{"formula": "Mn2Pt3Ni5", "sg": "P4/mmm", "case": "Pd substituting for Ni (site 2 of 3), 10% Pd", "xc": "r2SCAN", "mean density of states in a window of roughly ±0.4 eV centred on E_F [states/eV per atom]": 0.799, "electron spin polarization in an energy window around E_F [%]": -45.44, "net spin magnetisation per cell [μB]": 24.77, "maximum spin magnetic moment on a single atom [μB]": 3.858}
{"formula": "Mg2PtPd3", "sg": "Cmmm", "xc": "PBEsol", "mean density of states in a window of roughly ±0.2 eV centred on E_F [states/eV per atom]": 0.473, "Voigt–Reuss–Hill shear modulus [GPa]": 53.73, "Hill-averaged Young's modulus [GPa]": 143.3, "Voigt-Reuss-Hill Poisson ratio ν_VRH": 0.334, "polycrystalline longitudinal sound velocity [km/s]": 4.578, "polycrystalline transverse sound velocity [km/s]": 2.288}
{"formula": "Sn2Ca6O", "sg": "#225", "case": "neutral vacancy on the Sn sublattice (V_Sn), 36 atoms/cell", "xc": "PBEsol", "remark": "doubtful: the moment doesn't fit the electron count, so bands are partly filled on this k-mesh", "net spin magnetisation per cell [μB]": 1.5, "maximum spin magnetic moment on a single atom [μB]": 0.022}
{"formula": "Sn3VSSe7", "sg": "#6", "xc": "LDA", "mean density of states in a window of roughly ±0.4 eV centred on E_F [states/eV per atom]": 0.395, "electron spin polarization in an energy window around E_F [%]": 43.45, "maximum spin magnetic moment on a single atom [μB]": 1.012}
{"formula": "MgKRbH4", "sg": "#107", "xc": "PBEsol", "calculated smallest direct gap [eV]": 3.552}
{"formula": "Pt8Nb", "sg": "#139", "case": "(001) slab, 3.9-Å-thick slab", "xc": "r2SCAN", "mean density of states in a window of roughly ±0.2 eV centred on E_F [states/eV per atom]": 0.931}
{"formula": "NiPdP", "case": "(100)-oriented film, slab thickness of about 14 Å, indexed in the ordered cell, Ni atoms nearest the surface replaced with Co", "xc": "PBEsol", "mean density of states in a window of roughly ±0.2 eV centred on E_F [states/eV per atom]": 0.552}
{"formula": "SiS2", "sg": "P21/c", "case": "Pd substituting for Si, 1 in 12", "xc": "LDA", "remark": "doubtful: it includes the strain energy of another functional's geometry", "energy of substitution [eV]": 2.99}